First-principles data

When the reaction Co(EtCp)2* → Co(EtCp)* + (EtCp)* on Si-terminated CoSi2(111) precovered with 5.4 Cl per nm² (supercell area of 1.49 nm²) is calculated with rev-vdW-DF2 (remark: this method missed its lab check on clean surfaces' barriers; includes a transfer of charge that depends on the cell, and is probably overstated; the saddle has no imaginary mode on a rigid slab; DFT didn't follow the whole path; the saddle is mainly another motion than the bond's breaking), the activation energy (Ea) relative to the adsorbed reactant state is 2.51 eV.

We ran HSE06 on r2SCAN geometries on an O atom (bonded to 2 In and 1 Zn at 1.98 to 2.14 Å) in amorphous In-Ga-Zn oxide (In:Ga:Zn = 2:1:2) (defect-free, quenched sample 6) (remark: such values missed their lab check; a learned potential made the glass) and found that its ¹⁷O NMR quadrupolar coupling parameter C_Q is 5.12 MHz.

When subsurface O_i in Ru(10-11) (3 O adatoms per cell (4.5 nm⁻²), the most weakly bound one moved to its preferred subsurface site no deeper than 2.15 Å while the rest remain adsorbed) is calculated with r2SCAN+rVV10 on rescaled rev-vdW-DF2 geometries (remark: the same calculation in rev-vdW-DF2 missed its lab check on pure metals), the ΔE relative to on-surface O is 2.69 eV.

We ran r2SCAN+rVV10 on planar-constrained hexagonal h-ZnO doped with Ga on 12.5% of cation sites and charge-balanced by 6.25% cation vacancies (no applied stress, one SQS realization with cell contents Zn39Ga6O48) and found that its effective number of nearest neighbors of Zn is 4.3, its d_mean(Zn), bond length is 2.013 Å, its effective number of nearest neighbors of Ga is 4.4, its d_mean(Ga), bond length is 1.907 Å, its effective number of nearest neighbors of O is 4.1 and its d_mean(O), bond length is 1.995 Å.

When the gas-phase dissociative ionization e⁻ + Pt(CO)2(NCMe) → Pt(CO)(NCMe) + CO⁺ + 2 e⁻ (NCMe: acetonitrile) is calculated with B2GP-PLYP-D3(BJ)//ωB97X-D3(BJ) (remark: not checked against measurements), the thermochemical threshold at 0 K is 14.71 eV.

When an O atom (bonded to 3 In and 1 Zn; 2.80 Å from the defect) at an O vacancy with two H 4.1 and 4.2 Å away (charge 0; as two H on metals; the missing O was bonded to 4 In; the metals nearest to the vacant site are In at 2.3 Å, In at 2.6 Å, In at 2.6 Å, In at 2.8 Å and Zn at 3.0 Å) in amorphous indium zinc oxide with an atomic In:Zn ratio of 1:2 is calculated with HSE06 on r2SCAN geometries (remark: such values missed their lab check; a learned potential made the glass), the ¹⁷O NMR quadrupolar coupling parameter C_Q is 2.49 MHz.

We ran HSE06 on the point defect Re_{Si} in Si2CN4 [Aea2, #41] (using elemental reference phases for the atomic chemical potentials) (remark: a hybrid suits this metal reservoir poorly; not checked against measurements) and found that its formation energy ΔEf with the Fermi level at the center of the bandgap is 5.89 eV, its equilibrium charge state for a mid-gap Fermi level is 0.00 e, its formation energy in the +2 charge state with the Fermi level at the valence band maximum is 2.74 eV, its formation energy in the +1 charge state with the Fermi level at the valence band maximum is 3.56 eV, its formation energy in the 0 charge state with the Fermi level at the valence band maximum is 5.89 eV and its formation energy in the -1 charge state with the Fermi level at the valence band maximum is 9.78 eV.

We ran binary-encounter-Bethe (BEB) theory on G0W0 levels//ωB97X-D3(BJ) on gaseous RuBr2 (name: ruthenium dibromide) (remark: not checked against measurements) and found that its electron-impact total ionization cross section (TICS) at 10 eV is 0.00282 Å², its electron-impact total ionization cross section (TICS) at 12 eV is 0.937 Å², its electron-impact total ionization cross section (TICS) at 15 eV is 3.47 Å², its electron-impact total ionization cross section (TICS) at 20 eV is 7.05 Å², its electron-impact total ionization cross section (TICS) at 30 eV is 11.2 Å² and its electron-impact total ionization cross section (TICS) at 50 eV is 13.9 Å².